Simulation summary

We ran r2SCAN on HfZr3Cu2 (space group P4/mmm) and found that its mean Bader charge (Hf) is -0.03 e, its mean Bader charge (Zr) is 0.89 e and its mean Bader charge (Cu) is -1.24 e.
When MgTi3V5O16 (space group P1, No. 1) is calculated with r²SCAN+U, the mean Bader charge (Mg) is 1.76 e, the mean Bader charge (Ti) is 2.35 e, the mean Bader charge (V) is 2.11 e and the mean Bader charge (O) is -1.21 e.
When Tb2Ni5C3 (space group P4/mbm) is calculated with r2SCAN, the mean Bader charge (Tb) is 1.69 e, the mean Bader charge (Ni) is -0.10 e and the mean Bader charge (C) is -0.95 e.
We ran r2SCAN on Pd6AuBi2 (space group C2/m, No. 12) and found that its mean Bader charge (Pd) is -0.17 e, its mean Bader charge (Au) is -0.30 e and its mean Bader charge (Bi) is 0.67 e.
We ran r2SCAN on orthorhombic Cr3C2 and found that its mean Bader charge (Cr) is 1.00 e and its mean Bader charge (C) is -1.51 e.
We ran r²SCAN+rVV10 on Cs2CaMgSb2 (space group P-4m2) and found that its mean Bader charge (Cs) is 0.69 e, its mean Bader charge (Ca) is 1.36 e, its mean Bader charge (Mg) is 1.46 e and its mean Bader charge (Sb) is -2.10 e.
We ran r2SCAN on Mg9In2Ga (space group P4/mmm, No. 123) and found that its mean Bader charge (Mg) is 1.12 e, its mean Bader charge (In) is -3.30 e and its mean Bader charge (Ga) is -3.51 e.
When Mn3Sb(PO4)4 (space group Cm, No. 8) is calculated with r²SCAN+U, the mean Bader charge (Mn) is 1.83 e, the mean Bader charge (Sb) is 2.66 e, the mean Bader charge (P) is 3.87 e and the mean Bader charge (O) is -1.48 e.
We ran r²SCAN+rVV10 on SnP2O6 (space group Pbca, No. 61) and found that its mean Bader charge (Sn) is 1.56 e, its mean Bader charge (P) is 3.87 e and its mean Bader charge (O) is -1.55 e.
When LiDyP4O12 (space group C2/c, No. 15) is calculated with r2SCAN, the mean Bader charge (Li) is 0.91 e, the mean Bader charge (Dy) is 2.38 e, the mean Bader charge (P) is 3.89 e and the mean Bader charge (O) is -1.57 e.
We ran r²SCAN+U on RbTl2UI6 (space group R3, No. 146) and found that its mean Bader charge (Rb) is 0.85 e, its mean Bader charge (Tl) is 0.63 e, its mean Bader charge (U) is 1.89 e and its mean Bader charge (I) is -0.67 e.
When BaLa3Cr3TiO12 (space group P2/c) is calculated with r²SCAN+U, the mean Bader charge (Ba) is 1.55 e, the mean Bader charge (La) is 2.16 e, the mean Bader charge (Cr) is 1.87 e, the mean Bader charge (Ti) is 2.35 e and the mean Bader charge (O) is -1.33 e.
When ordered SBr0.5Cl0.5 (space group P1, No. 1) is calculated with r²SCAN+rVV10, the mean Bader charge (S) is 0.20 e, the mean Bader charge (Br) is -0.14 e and the mean Bader charge (Cl) is -0.27 e.
When Sr2GeTe4 (space group Ama2, No. 40) is calculated with r²SCAN+rVV10, the mean Bader charge (Sr) is 1.49 e, the mean Bader charge (Ge) is 0.43 e and the mean Bader charge (Te) is -0.85 e.
We ran r2SCAN on YScZr2 (space group Amm2) and found that its mean Bader charge (Y) is 1.05 e, its mean Bader charge (Sc) is 1.11 e and its mean Bader charge (Zr) is -1.08 e.
We ran r2SCAN on CaRuZn3 (space group Cmcm, No. 63) and found that its mean Bader charge (Ca) is 1.36 e, its mean Bader charge (Ru) is -0.74 e and its mean Bader charge (Zn) is -0.20 e.